Simulation summary

We ran r2SCAN+rVV10 on the reaction N2H4 → NH2* + NH2* (dissociative adsorption) on bare Au(111) facet (cell cross-section 1.16 nm² parallel to the surface) and found that its q_Bader of the reacting Au atom at the TS is 0.16 e.